[scalar-relativistic ωB97M-V] an isolated pair of neutral Li and Ni atoms, lowest electronic state found, head-on collision, by centre-of-mass energy (remark: not checked against measurements): distance of closest approach (at 1 eV) = 1.459 Å, distance of closest approach (at 3 eV) = 1.311 Å, distance of closest approach (at 10 eV) = 1.035 Å, distance of closest approach (at 30 eV) = 0.823 Å, distance of closest approach (at 100 eV) = 0.606 Å, distance of closest approach (at 300 eV) = 0.4175 Å
[PBEsol on HSE06 geometries] α-quartz silicon(IV) oxide, platinum interstitial (Ptᵢ), charge -1, spin 1/2, about C1 symmetry, nucleus: O with 2 Si at 1.61 to 1.64 Å, 3.12 Å from the atom with the most spin (remark: this charge is never the stable one): isotropic ¹⁷O hyperfine coupling a = -36.6 MHz, axial ¹⁷O hyperfine coupling b (A∥ = a + 2b) = -2.69 MHz, quadrupole coupling eQVzz/h of ¹⁷O = -5.20 MHz, net spin on the atom (in its Voronoi cell) = 0.040 electrons
[transition-state theory on rev-vdW-DF2//r²SCAN+rVV10] bare Pt(111), reaction Mo(NMe2)4 → C8H23MoN4* + H* (by C-H scission; Mo(NMe2)4 = tetrakis(dimethylamido)molybdenum), 1.07 nm² cell, gas at 10 Pa (remark: this method missed its lab check on sticking probabilities; assumes that the H is carried off; its electronic state is in doubt; with estimated vibrations): log10 of the net rate per site in s⁻¹, ignoring competing reactions (150 °C) = 4.2, log10 of the net rate per site in s⁻¹, ignoring competing reactions (250 °C) = 4.1, log10 of the net rate per site in s⁻¹, ignoring competing reactions (350 °C) = 4.1, log10 of the net rate per site in s⁻¹, ignoring competing reactions (450 °C) = 4.1
[ωB97M-V//ωB97X-D3(BJ)] gas-phase dissociative electron attachment e⁻ + Al(NEtMe2) → Al⁻ + NEtMe2 (remark: not checked against measurements): thermochemical threshold energy at 0 K = 0.26 eV